At the r²SCAN level, the (10-10) surface of Y3As2Bi (space group P-3m1) (10.7 Å film) shows a mean distance to the closest neighbouring atom of 2.802 Å, a height difference between the highest and lowest nuclei in the film of 9.307 Å and a minimum distance between any two atoms of 2.692 Å.
According to SG4, a (100)-oriented AlSiSrZn2 surface (space group I4mm, no. 107) (8.5 Å thick film) has a calculated band gap of 0.00 eV.
According to optB88-vdW, the (001) surface of Hf2PtGa2 (space group C2/m) (8.6 Å film) has a density of electronic states g(E) within roughly 0.2 eV on either side of the Fermi level of 0.684 states/eV per atom.
According to MS-B86bl, the (10-10) surface of Sc6PtSe2 (space group P-62m) (12.9 Å film) has an E_vac − E_F of 3.13 eV.
At the HSE06 level, a neutral Y interstitial (Y_i) in MoN3Y (space group Ama2, no. 40) (supercell of 30 atoms) shows a calculated widest DOS gap near the Fermi level E_F of 1.196 eV and a calculated HOMO-LUMO gap of 0.000 eV.
According to r²SCAN, Fe substituting for Co (Fe_Co) (site 1 of 2) in CoFLiO4S (space group P-1, no. 2) (1 out of 4) has a total spin moment per cell of 13 Bohr magnetons and a maximum spin magnetic moment on a single atom of 3.541 Bohr magnetons.
According to r²SCAN+SOC, a neutral Xe interstitial (Xe_i) in Bi2ILaO4 (space group P4/mmm, no. 123) (32-site supercell, all Δμ = 0 relative to the elemental phases) (remark: doubtful: it includes the strain energy of another functional's geometry) has a formation energy of 6.44 eV.
According to r²SCAN, Au2Ga2MgSr (space group C2/m, no. 12) has a calculated band gap of 0.00 eV.